HSE06 gives Rb2TeSOF4 (Cm, #8) (remark: doubtful: it includes the strain energy of another functional's geometry) an enthalpy of formation of -1.89 eV per atom.
PBEsol gives Ge7SSe5Te (R3m, #160) an electron effective mass of 0.13 mₑ.
PBEsol predicts that BaYAuTe3 (P21/m, #11) has an elastic-constant Debye temperature T_D of 164.9 K.
LDA gives HfSn3S3Se5 (P3m1) (+0.5% uniaxial strain along [11-20]) a cell volume per atom of 23.4 A^3/atom.
r²SCAN+D3(BJ) gives skippenite (Bi2Se2Te) (R-3m, #166) (-0.75% (0001) biaxial strain) an E_strain of 0.880 meV per atom and an average in-plane stress (σ_xx + σ_yy)/2 (tensile > 0) of -0.615 GPa.
r²SCANh predicts that Mg2SiO4 (magnesium orthosilicate) (P-3m1, #164) (uniaxial strain ∥ [11-20]: +2.4%) has a calculated E_g (direct) of 6.433 eV. In experiments on unstrained Mg2SiO4 (forsterite, Pnma), the optical gap is 7.5 eV (single crystal, onset of absorption, possibly excitonic, band gap may be higher, optical transmission).
M06-2X predicts that K4CdBi2 (R-3m, #166) has a calculated E_g (direct) of 2.501 eV.
PBEsol predicts that MgSc2SnN4 (I-42m) has an incompressibility of 135 GPa.
LDA predicts that KCoTe2 (R3m, #160) (remark: doubtful: it includes the strain energy of another functional's geometry) has an enthalpy of formation of -0.41 eV per atom.
PBEsol predicts that MgCd3S4 (I-42m) has an enthalpy of formation of -0.84 eV per atom.
r2SCAN gives Zn2GaAl2 (I4/mmm, #139) an enthalpy of formation of 0.17 eV per atom.
r2SCAN gives Hg3STe2 (Imm2, #44) a minimum optical phonon frequency ω_min at the Γ point (imaginary modes negative) of 17.76 1/cm.
HSE06 predicts that MgPb2SnTe3S (Pm, #6) has an electron effective mass of 0.15 mₑ.
PBEsol gives Cs2SnCl4Br2 (I4/mmm) a cell volume per atom of 32.3 A^3/atom.
LDA predicts that MnHgCl2 (C2/m, #12) ((010) biaxial strain, ε_∥ = +2.4%, ε_⊥ = 0) has a largest on-site spin moment of 4.234 Bohr magnetons.
DSH predicts that Sr2Mg3AsP7 (Cm, #8) has a calculated electronic band gap of 1.61 eV.
PBEsol gives Fe2Ni (Fd-3m, #227) (remark: doubtful) a DOS near E_F (about ±0.2 eV) of 0.856 states/eV per atom.
r2SCAN gives ZnAgSb (P4/nmm) a mass density of 7.955 g/cm³, a ⟨d_NN⟩ of 2.736 Å, a unit-cell parameter a of 4.379 Å, a length of lattice vector c of 6.422 Å and a mean distance between the zinc site and the 9 closest atoms of 2.931 Å.
HSE03 predicts that ordered Hf0.5Zr0.5Cr2 (F-43m, #216) has a calculated electronic band gap of 0.00 eV.
rVV10 gives ordered K2S0.5Se0.5 (C2/m, #12) a G_Hill of 6.04 GPa, a Hill-averaged Young's modulus of 16.55 GPa, a Poisson's ratio (Voigt–Reuss–Hill average) of 0.370, a longitudinal sound velocity v_l (polycrystalline) of 3.446 km s⁻¹ and a shear sound speed (polycrystalline) of 1.565 km s⁻¹.
mBEEF predicts that Ta4CN3 (Pmm2, #25) has a cell volume per atom of 10.7 A^3/atom.
HSE06 predicts that La2Rh3Ni (R-3m, #166) has a cell volume per atom of 17.8 A^3/atom.
v2-sregTM gives BaTa2S6 (P-31m, #162) an electron effective mass of 0.87 mₑ.
MACE-MPA-0 (machine-learned potential) predicts that LaTi2CoPd (I4mm) has an enthalpy of formation of -0.36 eV per atom.
PET-OMAD-S (machine-learned potential) predicts that rock-salt tin selenide (Fm-3m, #225) (remark: without LO-TO splitting) has a maximum zone-center phonon frequency (no LO-TO splitting) of 21 1/cm.
PBEsol predicts that Mg6In2N (P4/mmm) has a minimum optical phonon frequency ω_min at the Γ point (imaginary modes negative) of 81.36 1/cm, an e-ph resistivity at 300 K (I ∥ ab) of 11.94 μΩ cm, a 300 K lattice-scattering resistivity along c of 16.62 μΩ cm, an electron-phonon coupling constant λ of 0.341 and a mean free path of electrons at 300 K of 11.82 nm.
MACE-MPA-0 (machine-learned potential) gives ordered MgS0.6Se0.2Te0.2 (R3m, #160) a cell volume per atom of 26.1 A^3/atom.
MS-PBEl gives HfNi2Si2 (I4/mmm, #139) a DOS near E_F (about ±0.2 eV) of 0.501 states/eV per atom.
r2SCAN gives LaHfNbO6 (P-31c) (+0.5% biaxial strain in the (0001) plane) a static k value of 30.1.
r2SCAN gives Ca3CdO4 (Cmmm, #65) a frequency of the highest optical mode at Γ in the computed cell of 481.7 1/cm.
vdW-DF2 predicts that BiAsS3 (Pmn21, #31) has an electron effective mass of 0.46 mₑ.
LDA predicts that InGa3Al3P7 (R3m, #160) has a m_h* (harmonic average over directions) of 0.316 mₑ.